HfV2N3 (#187) | PET-MAD-S 1.6 (machine-learned potential) | volume per atom: 9.5 A^3/atom
Zr4GeSi (#97) | DFT-HSE06 (remark: without LO-TO splitting) | highest phonon wavenumber at q = 0 (without LO–TO splitting): 325 cm^-1
Sc2Ru3Ni (#166) | M06-SX | N(E) within ~0.2 eV of EF: 0.295 states/eV per atom
SnC (#44) | PET-MAD-S 1.6 (machine-learned potential) | volume per atom: 16.0 A^3/atom